Simulation summary

Task: estimate the OFR2 result for a neutral Cl vacancy in Rb2PdF3Cl (Amm2, no. 38) (28-atom cell).
Answer: net spin moment of the cell 1 μB and largest spin moment on one atom 0.712 μB

Task: estimate the r2SCAN+rVV10 result for Ag substituting for Sn in TlSnGaF6 (P3) (1 in 6).
Answer: net spin moment of the cell 1 μB and largest spin moment on one atom 0.227 μB

Task: estimate the MN15-L result for Sn substituting for Mg in antifluorite dimagnesium carbide (1 in 32) (remark: doubtful).
Answer: net spin moment of the cell 2 μB

Q: What does LDA give for a neutral native Al interstitial in ordered Sc0.2Al0.8N (I-4m2, no. 119) (50-atom cell) (remark: doubtful)?
A: The net spin moment of the cell is 0.000 μB and the largest spin moment on one atom is 0.000 μB.

Task: estimate the r2SCAN result for N substituting for O (site 2 of 4) in hexagonal strontium aluminate (P6_3, no. 173) (1 in 24).
Answer: net spin moment of the cell 1 μB and largest spin moment on one atom 0.634 μB

Q: What does PBEsol give for H substituting for O (6-fold site) in A-type Y2O3 (P-3m1) (3.7% H)?
A: The net spin moment of the cell is 0.926 μB and the largest spin moment on one atom is 0.085 μB.

Q: What does LDA give for a neutral F interstitial in Rb2CaZnF6 (Fm-3m) (40-atom cell)?
A: The net spin moment of the cell is 1 μB and the largest spin moment on one atom is 0.495 μB.

Q: What does r2SCAN0 give for Cr substituting for Ge in diamond-cubic Ge (Fd-3m) (1 in 54)?
A: The net spin moment of the cell is 2 μB and the largest spin moment on one atom is 3.392 μB.

Task: estimate the r2SCAN+D3(BJ) result for Cu substituting for Si in orthorhombic SiSe2 (Ibam) (1 in 12).
Answer: net spin moment of the cell 1 μB and largest spin moment on one atom 0.182 μB

Task: estimate the r2SCAN+rVV10 result for Sb substituting for Se (site 2 of 3) in Hg6SSe5 (C2) (1 in 15).
Answer: net spin moment of the cell 1 μB and largest spin moment on one atom 0.283 μB

Task: estimate the AM05 result for a neutral H interstitial in TlHgInCl6 (P312) (27-atom cell).
Answer: net spin moment of the cell 1 μB and largest spin moment on one atom 0.494 μB

Q: What does r2SCAN give for Sn substituting for P in Sr2CaP2O8 (R-3m, no. 166) (1 in 8)?
A: The net spin moment of the cell is 1 μB and the largest spin moment on one atom is 0.382 μB.

Task: estimate the HLE17 result for a neutral As vacancy in Al4P2AsSb (Amm2, no. 38) (32-atom cell).
Answer: net spin moment of the cell 1 μB and largest spin moment on one atom 0.089 μB

Task: estimate the EV93 result for N substituting for O (3-fold site) in NaNiAsO4 (R-3, no. 148) (1 in 24).
Answer: net spin moment of the cell 10.99 μB and largest spin moment on one atom 1.617 μB

Q: What does PBEsol give for a neutral Cd vacancy in Rb2MgCdF6 (P4/mmm, no. 123) (40-atom cell) (remark: doubtful: the moment doesn't fit the electron count, so bands are partly filled on this k-mesh)?
A: The net spin moment of the cell is 1.334 μB and the largest spin moment on one atom is 0.198 μB.

Q: What does WC give for Hg substituting for Li in lithium hexafluoroantimonate (LiSbF6) (R-3, no. 148) (1 in 4) (remark: doubtful)?
A: The net spin moment of the cell is 0.000 μB and the largest spin moment on one atom is 0.000 μB.

Task: estimate the r2SCAN+D3(BJ)-ATM result for Pt substituting for Sc in wolframite-type scandium tantalate (P2/c, no. 13) (12.5% Pt).
Answer: net spin moment of the cell 1 μB and largest spin moment on one atom 0.564 μB

Task: estimate the WC result for W substituting for vanadium in ScAgV2O7 (C2, no. 5) (1 in 6).
Answer: net spin moment of the cell 1 μB and largest spin moment on one atom 0.742 μB

Task: estimate the LDA result for a neutral native Cl interstitial in CsCu2Cl2I (P2_1/m, no. 11) (24-atom cell) (remark: doubtful).
Answer: net spin moment of the cell 0.005 μB and largest spin moment on one atom 0.001 μB

Task: estimate the HSEsol result for Hf substituting for vanadium in V2NbMoS8 (Imm2, no. 44) (1 in 4).
Answer: net spin moment of the cell 3.003 μB and largest spin moment on one atom 1.104 μB

Q: What does r2SCAN+D3(BJ) give for vanadium substituting for Ti (site 1 of 2) in hexagonal barium titanate (1 in 6)?
A: The net spin moment of the cell is 1 μB and the largest spin moment on one atom is 0.826 μB.

Q: What does r2SCAN give for N substituting for O (site 2 of 6) in ordered Mg0.5Zn0.5O (Pm, no. 6) (1 in 16)?
A: The net spin moment of the cell is 1 μB.

Task: estimate the r2SCAN result for Bi substituting for Te (6-fold site) in potassium tritelluride (K2Te3) (Pnma, no. 62) (1 in 24).
Answer: net spin moment of the cell 1 μB and largest spin moment on one atom 0.328 μB

Task: estimate the PBEsol result for a neutral Mg vacancy in Li2MgMnF6 (R3, no. 146) (40-atom cell).
Answer: net spin moment of the cell 18 μB and largest spin moment on one atom 4.296 μB

Q: What does r2SCAN+rVV10 give for F substituting for O in FrAsTeO6 (P312) (1 in 18) (remark: doubtful: the cell isn't fully relaxed)?
A: The net spin moment of the cell is 1 μB and the largest spin moment on one atom is 0.182 μB.

Q: What does HLE16 give for the neutral Cu interstitial in TlGeSbBr6 (P312, no. 149) (27-atom cell)?
A: The net spin moment of the cell is 1.002 μB and the largest spin moment on one atom is 0.165 μB.

Task: estimate the PBEsol result for As substituting for Si in rutile-type silica (1 in 8) (remark: doubtful).
Answer: net spin moment of the cell 0.500 μB and largest spin moment on one atom 0.131 μB

Task: estimate the PBEsol result for Zn substituting for Li in LiFeSiO4 (Pc, no. 7) (1 in 4).
Answer: net spin moment of the cell 19 μB and largest spin moment on one atom 3.627 μB

Task: estimate the r2SCAN result for Ta substituting for Zr in strontium zirconate (SrZrO3) (Pnma, no. 62) (1 in 8) (remark: doubtful).
Answer: net spin moment of the cell 0.260 μB and largest spin moment on one atom 0.052 μB

Q: What does GAM give for a neutral I vacancy in Rb2TeBr4I2 (I4/m, no. 87) (36-atom cell)?
A: The net spin moment of the cell is 0.998 μB and the largest spin moment on one atom is 0.276 μB.

Task: estimate the HISS result for Ti substituting for Sc in Sc2CdSe4 (I4_1/amd, no. 141) (1 in 8) (remark: doubtful).
Answer: net spin moment of the cell 1 μB

Task: estimate the PBEsol result for a neutral Y vacancy in scheelite-type yttrium orthovanadate (24-atom cell).
Answer: net spin moment of the cell 3 μB and largest spin moment on one atom 0.340 μB